Formula & Symmetry & System & Theory & Result \\
\hline
β-Ga2O3 & C2/m, #12 & Fe substitutional on Ga neighboring a Hf substitutional on Ga (FeGa–HfGa), charge +1, spin 5/2, on the Ga site with 6 O at a mean 2.00 Å and the Ga site with 6 O at a mean 2.00 Å, about C1 symmetry, nucleus: Ga with 4 O at 1.83 to 1.86 Å, 3.29 Å from the atom with the most spin & r2SCAN on HSE06 geometries & ⁶⁹Ga quadrupole coupling constant 13.3 MHz; ∫(ρ↑ − ρ↓) dV over the atom's Voronoi cell 0.007 electrons \\
GaN (gallium nitride) & - & Re substitutional on Ga (ReGa), charge +3, spin 1/2, about Cs symmetry, nucleus: Ga with 4 N at 1.91 to 2.05 Å, 3.28 Å from the atom with the most spin, mean of 4 alike & DFT-HSE06 & ⁶⁹Ga quadrupole coupling constant 39.7 MHz; quadrupolar asymmetry parameter ηQ 0.18; ∫(ρ↑ − ρ↓) dV over the atom's Voronoi cell 0.011 electrons; atomic s spin population ρs (PAW sphere) 0.003 electrons; p contribution to the site's PAW-sphere spin magnetisation 0.009 electrons; integrated d spin density inside the atomic PAW sphere 0.001 electrons \\